Simulation summary

DD-PBE0 on HSE06 geometries run on rutile TiO2 (space group P42/mnm), Os on Ti's site, charge +2, spin 1, about C2h symmetry, nucleus: Ti with 6 O at 1.84 to 2.09 Å, 3.05 Å from the atom with the most spin, mean of 2 alike (remark: not checked against measurements) finished: quadrupole coupling constant eQV_zz/h for titanium-47 = -14.4 MHz